Calculated properties

| crystal | space group | case | functional | remark | κ_lat at room temperature with the defect modeled as a pure force-constant perturbation [W m⁻¹ K⁻¹] |
|---|---|---|---|---|---|
| 4H-SiC | P6_3mc, hexagonal | Ba-on-C substitution (Ba_C), 4H, C(h) site, charge state +2, 2 unpaired electrons, free-carrier scattering neglected, defect concentration 1×10²⁰ cm⁻³, directionally averaged | PBEsol (partly with r²SCAN force constants) + T-matrix and Boltzmann transport | the same calculation in r2SCAN missed its lab check on dopants that give free carriers; the defect's scattering is probably a little low; leaves out scattering by the defect's spin or reorientation; from a small supercell, whose images affect the defect strongly; sensitive to a small gap between the defect's levels | 151 |